compound  symmetry  case  theory  remark  result
HfVS4  P2/m  free-standing 2D crystal, 2 layers thick  PBE+D3(BJ)  -  magnetic moment per atom 0.17 Bohr magnetons per atom
CuIr  P4/mmm  -  PET-OMat-S (machine-learned potential)  -  mixing energy relative to Ir and Cu in the Fm-3m structure 268.1 meV/atom
BaCr2As2 (101)  I4/mmm  3.9-Å-thick slab  GGA-PBE  not the ground state  average nearest-neighbour interatomic distance 2.610 Å; extent of the slab's atomic coordinates along the surface normal 2.536 Å; minimum interatomic distance 2.447 Å
PtS  P42/mmc  point defect N(S), substitution level 1/16  r²SCAN  -  a-axis lattice constant 3.457 Å; unit-cell parameter c 6.095 Å; mean distance between the dopant and its 4 nearest neighbours 2.126 Å; relative change in mean atomic volume -2.460 %
Al4AsN3  P-43m  P substituting for N, 1 in 12  PBE+D3  -  theoretical E_gap (HOMO-LUMO) 0.000 eV
FeCo2NiB2  Fmm2  (110) surface, 3.6 Å film  BLYP  -  work function Φ 3.99 eV
CoPdNi  P3m1  -  GGA-PBEsol  -  elastic constant C12 155.1 GPa; elastic constant C13 127.4 GPa; elastic constant C33 391.1 GPa; elastic constant C44 84.45 GPa; highest spin magnetic moment among all atomic sites 1.859 μ_B
TaNbO5 (100)  Pmn21  3.9-Å-thick slab  GGA-PBE  -  CBM depth below vacuum 3.99 eV